First-principles data

crystal  space group  case  functional  remark  result
W3Mo  C2/m  R-3m order  PBEsol  -  density of electronic states g(E) within roughly 0.4 eV on either side of the Fermi level 0.525 states/eV per atom; energy difference ΔE with respect to the P2/m ordered configuration -0.191 meV/atom
Lu$_{2}$Zn$_{17}$  R$\bar{3}$m, #166  +0.8% biaxial strain in the (0001) plane  PBEsol  -  density of electronic states g(E) within roughly 0.4 eV on either side of the Fermi level 0.229 states/eV per atom; elastic strain energy 1.242 meV/atom; mean in-plane stress (negative in compression) 1.647 GPa
WRu3O8  P2/m  -  revTPSS  -  density of electronic states g(E) within roughly 0.4 eV on either side of the Fermi level 0.589 states/eV per atom
Ta$_{2}$NbN$_{3}$  P$\bar{6}$m2, #187  -  PBEsol  -  density of electronic states g(E) within roughly 0.4 eV on either side of the Fermi level 0.267 states/eV per atom
MoReS$_{2}$Te$_{2}$  Imm2, #44  -1.2% biaxial strain in the (001) plane  PBEsol  -  density of electronic states g(E) within roughly 0.4 eV on either side of the Fermi level 0.395 states/eV per atom; elastic strain energy 2.067 meV/atom; mean in-plane stress (negative in compression) -1.253 GPa
Th$_{2}$AlH$_{4}$  I4/mcm, #140  -  WC+SOC  -  density of electronic states g(E) within roughly 0.4 eV on either side of the Fermi level 0.316 states/eV per atom
Ag$_{9}$InSnSb  P4mm, #99  +2.4% uniaxial strain along [110]  PBE  -  density of electronic states g(E) within roughly 0.4 eV on either side of the Fermi level 0.316 states/eV per atom; elastic strain energy 2.427 meV/atom; axial stress under uniaxial loading (tensile positive) 1.586 GPa
Sr$_{4}$Bi$_{3}$  I$\bar{4}$3d, #220  -  vdW-DF-C09  doubtful: the average over energy may be far from the value at the Fermi level itself, and can even change the other way  density of electronic states g(E) within roughly 0.4 eV on either side of the Fermi level 0.532 states/eV per atom
LaB$_{12}$Pb  P4/mmm, #123  -  LDA  -  density of electronic states g(E) within roughly 0.4 eV on either side of the Fermi level 0.094 states/eV per atom
RhAg$_{4}$  P$\bar{1}$, #2  on the lattice of CoAg4  r2SCAN  -  density of electronic states g(E) within roughly 0.4 eV on either side of the Fermi level 0.465 states/eV per atom
Ag2GeO3  Cmc21  -  PBE+D3(BJ)  doubtful  density of electronic states g(E) within roughly 0.4 eV on either side of the Fermi level 0.070 states/eV per atom
Ag5Pb2O6  P-31m  -  WC  -  density of electronic states g(E) within roughly 0.4 eV on either side of the Fermi level 0.117 states/eV per atom
Ta$_{6}$PtAl  P$\bar{4}$m2, #115  -  vdW-DF-C09  -  density of electronic states g(E) within roughly 0.4 eV on either side of the Fermi level 0.877 states/eV per atom
MoW2Se9  Cmmm  -  PBEsol  -  density of electronic states g(E) within roughly 0.4 eV on either side of the Fermi level 0.776 states/eV per atom
lithium iron arsenide  P4/nmm, #129  spins alternating (100) planes  PBE  -  density of electronic states g(E) within roughly 0.4 eV on either side of the Fermi level 0.633 states/eV per atom; largest single-site spin moment (m$_{max}$) 0.001 Bohr magnetons; energy relative to the ferromagnetically initialized state 4.15 meV per Fe atom
Fe$_{13}$Mn$_{3}$  P4/mmm, #123  -  AM05  -  density of electronic states g(E) within roughly 0.4 eV on either side of the Fermi level 1.145 states/eV per atom; spin polarization P close to the Fermi level 43.58 %; largest single-site spin moment (m$_{max}$) 2.240 Bohr magnetons
MnFe$_{2}$  C2/m, #12  +1.5% biaxial strain in the (001) plane  SCAN  -  density of electronic states g(E) within roughly 0.4 eV on either side of the Fermi level 0.813 states/eV per atom; largest single-site spin moment (m$_{max}$) 2.358 Bohr magnetons
HfZrTa$_{2}$Se$_{8}$  P2/m, #10  +3% biaxial strain in the (001) plane  rev-vdW-DF2  -  density of electronic states g(E) within roughly 0.4 eV on either side of the Fermi level 0.462 states/eV per atom; elastic strain energy 18.00 meV/atom; mean in-plane stress (negative in compression) 3.950 GPa
Hf$_{3}$Nb$_{2}$Mo$_{3}$N$_{8}$  Pm, #6  +3% uniaxial strain along [100]  r2SCAN  -  density of electronic states g(E) within roughly 0.4 eV on either side of the Fermi level 0.386 states/eV per atom
BaW$_{6}$O$_{18}$  P6mm, #183  +1.5% biaxial strain in the (0001) plane  PBEsol  -  density of electronic states g(E) within roughly 0.4 eV on either side of the Fermi level 0.173 states/eV per atom; mean in-plane stress (negative in compression) 6.341 GPa
RhIrO4  Pmn21  -  PBEsol  -  density of electronic states g(E) within roughly 0.4 eV on either side of the Fermi level 0.509 states/eV per atom
Te$_{2}$MoO$_{9}$  P4/mmm, #123  on the lattice of W2MoO9  LDA  -  density of electronic states g(E) within roughly 0.4 eV on either side of the Fermi level 0.163 states/eV per atom
AuInSn  Amm2, #38  +1% uniaxial strain along [001]  PBEsol  -  density of electronic states g(E) within roughly 0.4 eV on either side of the Fermi level 0.376 states/eV per atom; elastic strain energy 0.243 meV/atom; axial stress under uniaxial loading (tensile positive) 0.551 GPa
WTiO$_{4}$  P2/c, #13  -  LDA  doubtful: the average over energy may be far from the value at the Fermi level itself, and can even change the other way  density of electronic states g(E) within roughly 0.4 eV on either side of the Fermi level 0.362 states/eV per atom
Co$_{7}$Si$_{4}$  P$\bar{6}$m2, #187  no spin  LDA  doubtful: the average over energy may be far from the value at the Fermi level itself, and can even change the other way  density of electronic states g(E) within roughly 0.4 eV on either side of the Fermi level 1.134 states/eV per atom
Ru$_{3}$O  P$\bar{3}$1c, #163  -  PBE  -  density of electronic states g(E) within roughly 0.4 eV on either side of the Fermi level 0.780 states/eV per atom
WMo$_{6}$C$_{7}$  P$\bar{6}$m2, #187  at 4 GPa  PBEsol  -  density of electronic states g(E) within roughly 0.4 eV on either side of the Fermi level 0.213 states/eV per atom
cubic BaFeO3  Pm-3m  spins ferromagnetic  LDA  -  density of electronic states g(E) within roughly 0.4 eV on either side of the Fermi level 0.255 states/eV per atom; spin polarization P close to the Fermi level -19.79 %; largest single-site spin moment (m$_{max}$) 2.598 Bohr magnetons
NiNb$_{2}$S$_{5}$  Cmcm, #63  -  GFN1-xTB (tight binding)  doubtful: it relaxed to a cell whose proportions differ from the given one's by over 8%  density of electronic states g(E) within roughly 0.4 eV on either side of the Fermi level 0.874 states/eV per atom
TaHfC2  C2/m  -  r2SCAN  doubtful  density of electronic states g(E) within roughly 0.4 eV on either side of the Fermi level 0.260 states/eV per atom
Co$_{3}$NiSiGe  Pm, #6  +4.5% biaxial strain in the (010) plane, other dimensions held  PBE  -  density of electronic states g(E) within roughly 0.4 eV on either side of the Fermi level 0.928 states/eV per atom; spin polarization P close to the Fermi level -37.96 %; largest single-site spin moment (m$_{max}$) 0.960 Bohr magnetons; elastic strain energy 52.27 meV/atom; mean in-plane stress (negative in compression) 14.71 GPa
Al$_{3}$C$_{2}$Si  P6$_{3}$/mmc, #194  -  PBEsol  -  density of electronic states g(E) within roughly 0.4 eV on either side of the Fermi level 0.308 states/eV per atom; Voigt–Reuss–Hill shear modulus 57.35 GPa; Hill-averaged Young's modulus 149.3 GPa; c$_{11}$ 215.2 GPa; c$_{12}$ 69.93 GPa; c$_{13}$ 82.92 GPa